Simulation summary

bare (0001) face of ruthenium, reaction SiMe2Cl2 → SiC2H6* + Cl* + Cl* (in which further bonds part too; SiMe2Cl2 = dichlorodimethylsilane), 1.01 nm² surface unit cell, gas-phase pressure of 10 Pa; transition-state theory on optB88-vdW//r2SCAN+rVV10 (remark: r2SCAN+rVV10 missed its lab check on sticking probabilities; other bonds change too; with estimated vibrations); log10 of the net rate per site in s⁻¹ at 150 °C, ignoring competing reactions 1.7; log10 of the net rate per site in s⁻¹ at 250 °C, ignoring competing reactions 1.4; log10 of the net rate per site in s⁻¹ at 350 °C, ignoring competing reactions 1.2; log10 of the net rate per site in s⁻¹ at 450 °C, ignoring competing reactions 1.1
Ba-doped monoclinic Hf0.5Zr0.5O2 (P21/c) with Ba on 3.12% of cation sites and charge-compensating vacancies on 1.56% of O sites, lattice-matched to the polar phase's (111) plane under -1% biaxial strain, own minimum-energy orientation, cation disorder from a single Zr16Hf15BaO63 SQS; r2SCAN+rVV10 (remark: the monoclinic phase is strongly distorted); crystallographic density 7.808 g/cc; effective polar vibrational mode frequency 265 cm⁻¹
cubic Mo (space group Im-3m), substrate-free layer, 1.1 nm thick, parallel to the (100) plane, conduction along [001] at 300 K, 7 atomic planes thick; DFT (r2SCAN) (remark: not checked against measurements; magnetic here, unlike the bulk, perhaps spuriously; functionals differ widely on its moments); Sharvin conductance per width GSh/W at a Fermi-level offset of -0.2 eV 13.3 G₀/nm; Sharvin conductance per width GSh/W at a Fermi-level offset of -0.1 eV 11.8 G₀/nm; Sharvin conductance per width GSh/W at a Fermi-level offset of +0.1 eV 14.0 G₀/nm; Sharvin conductance per width GSh/W at a Fermi-level offset of +0.2 eV 14.7 G₀/nm
interstitial H in amorphous In-Ga-Zn oxide (In:Ga:Zn = 1:3:6), 154-atom sample no. 4; HISS + transition-state theory with r2SCAN prefactors (remark: a learned potential made the glass; the activation energy is too high, to judge by measurements); activation energy of the defect's diffusivity at charge +1, 100 to 400 °C 1.21 eV; log10 of the diffusion pre-exponential factor D0 in cm²/s, charge state +1, 100 to 400 °C -1.0